Calculated properties

With PBEsol, we obtain for the defect complex in monoclinic HfO2 created by removing 1 O and introducing 1 C, 1 F and 3 H (structure 658150) an E − E_start of -3.48 eV.
With r2SCAN, we obtain for BaAg2Cl4 [I422] a calculated bandgap energy of 3.15 eV.
With r²SCAN+rVV10, we obtain for orthorhombic LiLaSiSe4 [Ama2] a total magnetic moment per atom of 0.00 μ_B/atom.
Calculations on Co5Ir3P4 [P-43m] with PBE yield a formation enthalpy of -0.50 eV atom⁻¹.
Calculations on orthorhombic NbO2Br [Pmn21] with r²SCAN+rVV10 yield a total magnetic moment per atom of 0.00 μ_B/atom.
With HSE06, we obtain for monoclinic CsPdBr3 [P21/c] a calculated bandgap energy of 2.48 eV.
Calculations on tetragonal CaMo2P2 [I4/mmm] with PBE yield a density ρ of 5.56 g/cm³, a cohesive energy (E_coh) of 4.90 eV atom⁻¹ and a DOS at the Fermi level of 0.79 per eV per atom.
Calculations on monoclinic Na3YBr6 [C2/m] with r²SCAN+rVV10 yield a calculated minimum direct energy gap of 4.72 eV.
With PBE, we obtain for the (211) surface of Th2Pd [I4/mcm] an electron work function of 3.41 eV.
Calculations on cubic Zn4P6ON12 [I-43m] with r2SCAN yield a formation enthalpy of -0.69 eV atom⁻¹.
Calculations on SiC: 4H-SiC with 1 C, 1 N and 1 O added, and 2 Si removed, structure 4d6391 with r2SCAN yield an E − E_start of -0.64 eV.
With PBE, we obtain for tetragonal CsIr2GaSi [I4mm] a density ρ of 8.04 g/cm³, a decomposition energy (negative if stable) of 205 meV/atom, a cohesive energy (E_coh) of 4.76 eV atom⁻¹ and a DOS at the Fermi level of 0.40 per eV per atom.